Calculated properties

Calculations on LiTaO3 [R3c] (LiNbO3-type structure, in uniaxial strain normal to (10-10), lateral lattice held) with r²SCAN yield a true tensile stress (at 9% tensile strain) of 13.2 GPa, a true tensile stress (at 9.4% tensile strain) of 13.0 GPa, a true tensile stress (at 9.8% tensile strain) of 12.9 GPa, a true tensile stress (at 10.5% tensile strain) of 12.7 GPa and a true tensile stress (at 12% tensile strain) of 12.3 GPa. With transition-state theory on PBEsol with r2SCAN+rVV10's prefactor, we obtain for a lone copper adatom on a pseudomorphic Al monolayer film on Ru(0001) (remark: not checked against measurements; the added element's arrangement is assumed; only a scale, as the barrier is under 3 kT) a rate per path of hopping in the easiest direction (25 °C) of 1.3e+11 s⁻¹, a rate per path of hopping in the easiest direction (100 °C) of 2.2e+11 s⁻¹, a rate per path of hopping in the easiest direction (250 °C) of 4.3e+11 s⁻¹ and a rate per path of hopping in the easiest direction (400 °C) of 6.2e+11 s⁻¹. Calculations on the elementary step AlF3* + * → AlF2* + F* on Mo(110) with r2SCAN+rVV10//rev-vdW-DF2 (remark: the same calculation in rev-vdW-DF2 missed its lab check) yield an activation barrier from the adsorbed reactant of 0.54 eV and an energy of the transition state relative to the gas-phase reactant of -1.74 eV. Calculations on solid Ir(C15H26P)(CO) (C15H26P has SMILES CCP(CC)CC[c-]1c(C)c(C)c(C)c1C) (molecular crystal, space group P21/c, 4 formula units per primitive cell) with rev-vdW-DF2 (remark: this method missed its lab check on differences between like compounds; this functional's sublimation energies depend on the pseudopotentials) yield a static sublimation energy (no vibrations) of 134.8 kJ/mol, a sublimation enthalpy at 298 K (estimated as the static energy minus 2RT) of 129.8 kJ/mol, an energy to separate the crystal into unrelaxed molecules of 142.2 kJ/mol and an energy change of a free molecule on relaxing from its shape in the crystal of -7.4 kJ/mol. With LAK on r2SCAN geometries, we obtain for an O atom (bonded to 2 In and 2 Zn; 3.42 Å from the defect) at an O vacancy holding one H (charge +1; as H on metal; the missing O was bonded to 2 In and 2 Zn; nearest metals In at 1.9 Å, Zn at 1.9 Å, In at 2.4 Å, Zn at 2.4 Å and Zn at 3.7 Å) in amorphous mixed oxide of indium, gallium and zinc in the atomic proportions 2:1:3 (remark: such values missed their lab check; a learned potential made the glass) a quadrupole coupling C_Q of ¹⁷O of -1.22 MHz. Calculations on one H2O molecule in densified amorphous SiO2 (at one cell's bottleneck, in a ring of 7 Si and 7 O atoms, centred 2.16 Å from the nearest atom of the undisturbed glass, closest contact H to O 1.87 Å, at the transition state) with r2SCAN+rVV10 (remark: the glass is a bond-switching model; a lower path may be missing) yield a harmonic wavenumber of the guest with the glass held still (highest mode) of 3840 cm-1, a harmonic wavenumber of the guest with the glass held still (2nd highest mode) of 3720 cm-1, a harmonic wavenumber of the guest with the glass held still (3rd highest mode) of 1610 cm-1, a harmonic wavenumber of the guest with the glass held still (4th highest mode) of 510 cm-1, a harmonic wavenumber of the guest with the glass held still (5th highest mode) of 420 cm-1 and a harmonic wavenumber of the guest with the glass held still (6th highest mode) of 380 cm-1. Calculations on the gas-phase dissociative electron attachment e⁻ + SiF2(NEtMe) → SiF2⁻ + NEtMe with B2GP-PLYP-D3(BJ)//ωB97X-D3(BJ) (remark: not checked against measurements) yield a thermochemical threshold energy at 0 K of 1.81 eV. With r2SCAN+rVV10, we obtain for AlN in the flat-layer P6_3/mmc-type hexagonal structure (planarity imposed), with Ca on 25% and Si on 25% of cation sites (stress-free, one quasi-random Al24Ca12Si12N48 cell) an effective coordination number of N of 3.2 and a mean bond length of N of 1.878 Å. With rev-vdW-DF2//r2SCAN+rVV10, we obtain for the etch step (*Si)SiF3 + H2O(g) → *SiH + SiF3(OH)(g) (H2O breaking the last Si-Si back bond; once the site has reacted with 2 HF) on (110) surface of silicon with every outermost atom terminated by a single hydrogen atom (1.25 nm² cell) (remark: r2SCAN+rVV10 missed its lab check on barriers; may include the relief of strain in an etched pit) a reverse barrier (from the adsorbed products) of 3.35 eV. With r2SCAN with half a core hole, we obtain for an O atom (of a hydroxyl; neighbours Ga at 1.91 Å (which has 4 O), In at 2.22 Å (6 O), In at 2.27 Å (6 O); H at 0.994 Å; 0.99 Å from the defect) at interstitial H (charge +1; as a hydroxyl; nearest metals Ga at 2.3 Å, In at 2.6 Å, In at 2.8 Å, In at 3.0 Å and In at 3.0 Å) in amorphous indium gallium oxide with an atomic In:Ga ratio of 3:1 (1 eV broadening, energy scale calibrated to ZnO's measured peak) (remark: not checked against measurements; a learned potential made the glass) a peak cross-section of the O K-edge absorption (the only peak) of 1.71 Mb. Calculations on a free-standing (010) slab of monoclinic (P21/c) HfO2 with 6 cation layers (in-plane lattice relaxed, with areas as cut, bare) with r2SCAN+rVV10 (remark: not checked against measurements) yield a polar displacement of the cations relative to the anions in the film's middle (in-plane magnitude) of 0.050 Å and a polar displacement of the cations relative to the anions in the film's middle (out-of-plane magnitude) of 0.000 Å. With optB88-vdW//rev-vdW-DF2, we obtain for Ni(CH2CHCH2) adsorbed on the Al/Ni-terminated (110) surface of NiAl precovered with Al at 12.8 nm⁻² (0.94 nm² cell) (remark: the same calculation in rev-vdW-DF2 missed its lab check on clean surfaces; it binds differently on the clean surface) a change in adsorption energy from the clean surface (positive if weaker) of -1.37 eV. Calculations on a C dangling bond (backed by three Si) with added H near the interface of SiO2 on 4H-SiC(11-20) (0.9 Å into the 4H-SiC from interface 1) with r²SCAN (remark: one site in one model; this method missed its lab check) yield a C-H bond length (charge state 0) of 1.097 Å, a harmonic C-H stretch wavenumber (charge state 0) of 3036 cm-1, an anharmonic C-H stretch wavenumber (charge state 0) of 2919 cm-1, a harmonic C-D stretch wavenumber (charge state 0) of 2229 cm-1 and an anharmonic C-D stretch wavenumber (charge state 0) of 2165 cm-1. With optB88-vdW//rev-vdW-DF2, we obtain for CCHCHCC adsorbed on the ScSi (010) face terminated by scandium and silicon (c axis shortest, b axis longest) (remark: the same calculation in rev-vdW-DF2 missed its lab check) a formation energy (against CH4(g) and H2(g)) of 6.62 eV. With r2SCAN+rVV10, we obtain for polar orthorhombic (Pca21) Hf0.5Zr0.5O2 with Sc on 12.5% of the cation sites and compensating vacancies on 3.12% of the O sites ((111) film at 0% biaxial strain, one quasi-random Hf14Zr14Sc4O62 cell, single domain, axis 1 the long one and 3 along the polarization as counted from fluorite) (remark: not checked against measurements) a piezoelectric constant e31 of 1.25 C/m², a piezoelectric constant e32 of -1.40 C/m², a piezoelectric constant e15 of 0.13 C/m² and a piezoelectric constant e24 of 0.88 C/m². With harmonic transition-state theory on optB88-vdW//rev-vdW-DF2, we obtain for the surface step RhCl(CO)2* + H* → Rh(CO)2* + HCl* on an Rh(111) slab carrying 11.9 preadsorbed H atoms per nm² (1.01 nm² cell) (remark: the same calculation in rev-vdW-DF2 missed its lab check on clean surfaces' barriers; no saddle was found on the path; may be too fast, as any rise to the separated fragments isn't counted) a log10 of the forward rate constant in s⁻¹ (200 °C, per site at unit coverages) of 1.9, a log10 of the forward rate constant in s⁻¹ (300 °C, per site at unit coverages) of 4.4 and a log10 of the forward rate constant in s⁻¹ (400 °C, per site at unit coverages) of 6.2. Calculations on the second TS of Si-N bond scission by H2SO4 in aqueous solution (SiF3-NHSiH3 cluster model of silicon nitride) (3 further explicit waters, etchant at 1 mol/L, its parts already together, associative path; at this point: H transfer) with ωB97M-V/SMD//B3LYP-D4 yield a Si-N Wiberg bond order (bond to the leaving group) of 0.65, an intrinsic atomic orbital charge on the central Si of 2.00 e and an intrinsic atomic orbital charge on the leaving N of -1.10 e. Calculations on the reaction [Fe(OH)3(H2O)3] ⇌ [Fe(OH)4]⁻ + 2 H2O + H⁺ in aqueous solution with ωB97M-V/SMD//B3LYP-D4 with 12 explicit outer waters (remark: this method missed its lab check; the method's mean absolute error on like measurements is 1.6 log units) yield a pKa at 25 °C of 8.8 and a standard Gibbs energy of reaction at 25 °C of 50.0 kJ/mol. Calculations on a surface Zr atom (bonded to 7 O, and to F of the adsorbate; 1.6 Å below the adsorbate-free surface's top heavy atom) beside reacted SiF4 (split into F3Si (on O and Zr) and F (on Zr)) on clean m-ZrO2(-111) (coverage 0.75 per nm²) with HSE06 ΔSCF on r2SCAN+rVV10 geometries (remark: its lab check passed, but had no case like this; other products may be lower; less sure for a transition metal in a compound) yield a core-level Zr 3d5/2 binding-energy shift (relative to the substrate's own line) of 0.27 eV. With HSE06 (relaxed in HSE06), we obtain for interstitial H in amorphous Ga-Zn oxide (Ga:Zn = 1:5) (mean over samples) (remark: a learned potential made the glass; the activation energy is too high, to judge by measurements) a long-range migration barrier from the deepest site (charge +1) of 1.29 eV. Calculations on the etch step (*Ge)SiCl3 + *Ge-Cl → *Ge-*Ge + SiCl4(g), where the two that stay were already bonded before the step (SiCl4 leaving, with a neighbour's Cl; once the site has reacted with 2 HCl) on Cl-terminated Si0.5Ge0.5(100)-(2×1) with one Cl per dimer atom (at the Si that starts bonded to Cl at 2.03, Cl at 2.03, Cl at 2.04 and Ge at 2.43 Å, whose 2.43 Å bond breaks, 1.22 nm² cell) with rev-vdW-DF2//r2SCAN+rVV10 (remark: not checked against measurements; includes the strain of a crowded layer; may include the relief of strain in an etched pit; one random arrangement of the alloy) yield a reaction energy (to the adsorbed products, before desorption) of 0.10 eV. With optB88-vdW//rev-vdW-DF2, we obtain for the reaction Ti(C6H6)2(g) + 3 AlH3(N(CH3)3)(g) → Al3Ti(s) + C6H6(g) + 3 N(CH3)3(g) + 9/4 C2H4(g) + 3/2 CH4(g) (remark: this method missed its lab check, putting depositions too far uphill) an electronic reaction energy of -1.96 eV, a reaction free energy with each gas at 1 bar (200 °C) of -4.01 eV, a reaction free energy with each gas at 1 bar (300 °C) of -4.54 eV and a reaction free energy with each gas at 1 bar (400 °C) of -5.05 eV. Calculations on the reaction SiH3SiH2SiH2* → SiH3SiH2* + SiH2* on Si-terminated C49-TiSi2(021) (axes a < c < b) with harmonic transition-state theory on rev-vdW-DF2 (remark: this method missed its lab check on barriers) yield a log10 of the forward rate constant in s⁻¹ (200 °C) of 6.8, a log10 of the forward rate constant in s⁻¹ (300 °C) of 7.8, a log10 of the forward rate constant in s⁻¹ (400 °C) of 8.6 and a log10 of the backward rate constant in s⁻¹ (300 °C, per site at unit coverages) of 4.5. Calculations on a 4-layer WS2 slab with the stacking sequence AbA BcB CbC BcB (sites lettered from the bottom, anions in capitals) with LDA (remark: not checked against measurements; the LDA lacks long-range dispersion) yield an interlayer binding energy (per interface) of 12.49 meV/Å².